Simulation summary

DFT-PBEsol gives AlN in the flat-layer P6_3/mmc-type hexagonal structure (planarity imposed), with Mg on 16.7% and Ti on 16.7% of cation sites (film constrained in plane to the (0001) net of the wurtzite phase, equibiaxial strain 0%, alloy modeled by one Al32Mg8Ti8N48 SQS) (remark: not checked against measurements) an energy relative to the wurtzite film of 219.8 meV per formula unit. HSE06 on r2SCAN+rVV10 geometries gives GaN in the flat-layer P6_3/mmc-type hexagonal structure (planarity imposed), with Mg on 16.7% and Zr on 16.7% of cation sites (film constrained in plane to the (0001) net of the wurtzite phase, equibiaxial strain 0%, alloy modeled by one Ga32Mg8Zr8N48 SQS) (remark: not checked against measurements) an energy relative to the wurtzite film of 336.8 meV per formula unit.